First-principles data

a single Al adatom on two layers of pseudomorphic Al on Ru(0001); transition-state theory on r2SCAN+rVV10 (remark: not checked against measurements; the adatom is metastable, as it's lower once it enters or rearranges the surface; the added element's arrangement is assumed; only a scale, as the barrier is under 3 kT); rate per path of hopping in the easiest direction (250 °C) 4.3e+11 s⁻¹; rate per path of hopping in the easiest direction (400 °C) 6.9e+11 s⁻¹